First-principles data

## Hf3Ti3C2N4 [P3m1], Mo substituting for Hf (site 2 of 3), 1 in 12
r²SCAN+SOC results
energy of substitution: 2.62 eV

## RbKNaSb(110) surface [F4̄3m, no. 216], 5.8 Å film
TASK results
ionisation energy: 1.24 eV

## Pb₃SnS₄ [Amm2, no. 38], neutral antisite S on the Pb sublattice (site 1 of 2), 24-atom cell
TASK results
theoretical largest energy gap near the Fermi level: 0.770 eV
theoretical HOMO-LUMO gap: 0.293 eV

## Hf₂TaS₅Te [P1, no. 1], N-for-S substitution (site 2 of 5), 1 in 20
HSE06+D3(BJ) results
remark: doubtful: the cells may differ in a second way, such as a distortion that only some of them made, so their differences needn't come from the stated change
near-Fermi-level density of states (DOS, window half-width ≈ 0.4 eV): 0.136 states/eV per atom

## Mg3Pb3P2TeO14 [P321], Si substituting for P, 1 in 4
r2SCAN results
a: 8.418 Å
unit-cell edge length c: 5.212 Å
⟨dNN⟩ (dopant site, 4-fold coordination): 1.633 Å
ΔV_atom/V_atom: -0.278 %

## Mg₄La₂AuAg [Amm2, no. 38]
PBEsol results
near-Fermi-level density of states (DOS, window half-width ≈ 0.4 eV): 0.643 states/eV per atom

## Ga₆N₅Sb [Pm, no. 6], neutral Ga vacancy (site 3 of 6), 24-atom cell
PBEsol results
near-Fermi-level density of states (DOS, window half-width ≈ 0.4 eV): 0.114 states/eV per atom

## CaNi2In2 [C2/m], (010) surface, 11.9 Å film
PBEsol results
vacuum work function: 3.80 eV

## MgScNb₂N₄ [P2/m, no. 10], neutral antisite Sc on the Mg sublattice, 32-atom cell
HSE06 results
near-Fermi-level density of states (DOS, window half-width ≈ 0.4 eV): 0.251 states/eV per atom

## GaB₂P₃ [Imm2, no. 44]
SevenNet-l3i5 (machine-learned potential) results
G_Hill: 72.54 GPa
VRH-averaged elastic modulus E: 189.0 GPa
VRH Poisson's ratio: 0.303
empirical-model Hv: 10.95 GPa
polycrystalline longitudinal elastic wave velocity vl: 8.321 km/s
polycrystalline transverse sound velocity: 4.427 km/s

## Pb₂SnS₂Te [P3m1, no. 156], neutral antisite Sn on the Pb sublattice (site 2 of 4), 36-atom cell, from the pure elements
rMS-RPBEl results
remark: doubtful: it includes the strain energy of another functional's geometry
E_f: 0.18 eV

## Ti₂Te₂P [R3̄m, no. 166], 2D sheet, 1 layer
r²SCAN+D3(BJ) results
near-Fermi-level density of states (DOS, window half-width ≈ 0.2 eV): 0.395 states/eV per atom